Computed values

PET-OMAD-S (machine-learned potential) gives SnReSTe3 (P3m1) (remark: doubtful: it includes the strain energy of another functional's geometry) a formation energy of 0.0 eV per atom.
PBEsol gives Al2Ga4N3As3 (P3m1) a formation energy of -0.2 eV per atom.
As measured, GeSe (Pnma) has a formation enthalpy of -50.3 kJ/mol (298.15 K). SCAN gives cubic GeSe (remark: doubtful: it includes the strain energy of another functional's geometry) a formation energy of -0.2 eV per atom.
r2SCAN predicts that NbWTa2Se8 (P3m1) (remark: doubtful: it includes the strain energy of another functional's geometry) has a formation energy of -0.8 eV per atom.
PET-OMat-S (machine-learned potential) predicts that ZrSSe (P-6m2) (remark: doubtful: it includes the strain energy of another functional's geometry) has a formation energy of -1.3 eV per atom.
PBE predicts that BiAlSc2O6 (R3) (R3 atomic arrangement with 38% mixed pairs) (remark: doubtful: it includes the strain energy of another functional's geometry) has a formation energy of -2.7 eV per atom.
PET-MAD-S 1.6 (machine-learned potential) predicts that PbGeSi4 (Imm2) has a formation energy of 0.2 eV per atom.
PBEsol gives GaAl6NAs6 (Cm) a formation energy of -0.5 eV per atom.
PBEsol gives AlNbHfC (P-3m1) a formation energy of -0.7 eV per atom.
revPBE predicts that Ti2NiS4 (C2/m) has a formation energy of -1.1 eV per atom.
r²SCAN+rVV10 gives In4GeTe7 (P-3m1) a formation energy of -0.3 eV per atom.
MACE-MPA-0 (machine-learned potential) gives NbAlPb2O6 (Amm2) a formation energy of -2.2 eV per atom.
LDA predicts that V5B2Si (I4/mcm) (remark: doubtful: it includes the strain energy of another functional's geometry) has a formation energy of -0.7 eV per atom.
LDA gives LaPdSn (F-43m) a formation energy of -0.8 eV per atom.
MACE-MPA-0 (machine-learned potential) predicts that CuCo (R-3m) has a formation energy of 0.1 eV per atom.
PET-OMat-S (machine-learned potential) predicts that Rb2TeCl3I3 (R3m) has a formation energy of -1.2 eV per atom.
MACE-MPA-0 (machine-learned potential) predicts that Ag2Ga3 (P-3m1) has a formation energy of 0.0 eV per atom.
PBE predicts that In11Co6Er5 (Cmmm) has a formation energy of -0.3 eV per atom.
MS2 gives Al2InSb2As (P3m1) a formation energy of -0.3 eV per atom.
PBE predicts that InCa2PO2 (I4/mmm) has a formation energy of -1.8 eV per atom.
r2SCAN predicts that cubic perovskite ZrPbO3 (remark: doubtful: it includes the strain energy of another functional's geometry) has a formation energy of -2.7 eV per atom.
PBE gives SnGaCu6 (Pmm2) (remark: doubtful: it includes the strain energy of another functional's geometry) a formation energy of 0.0 eV per atom.
PBE gives AlNi6Fe (P4/mmm) a formation energy of -0.3 eV per atom.
r2SCAN predicts that Ga2Al2AsSb3 (P-4m2) (remark: doubtful: it includes the strain energy of another functional's geometry) has a formation energy of -0.3 eV per atom.
PET-OMat-S (machine-learned potential) predicts that FeLiK2H6 (P4/mmm) has a formation energy of 0.0 eV per atom.
WC gives ZnPbSSe (R3m) a formation energy of -0.5 eV per atom.
PBEsol gives In4As3Sb (P3m1) (remark: doubtful: it includes the strain energy of another functional's geometry) a formation energy of -0.1 eV per atom.
Experiment gives MoO2 (monoclinic, P21/c) a formation enthalpy of -586 kJ/mol (298 K). PBEsol predicts that MoO2 (Fm-3m) has a formation energy of -1.8 eV per atom.
PBE predicts that Ca3Co8Sb4 (Fm-3m) has a formation energy of -0.2 eV per atom.
LDA gives TiPbCl6 (Pmma) (remark: doubtful: it includes the strain energy of another functional's geometry) a formation energy of -1.3 eV per atom.
rev-vdW-DF2 predicts that AlIn (Cmmm) (remark: doubtful: it includes the strain energy of another functional's geometry) has a formation energy of 0.2 eV per atom.
r2SCAN predicts that Hf6CN3 (Pm) has a formation energy of -1.5 eV per atom.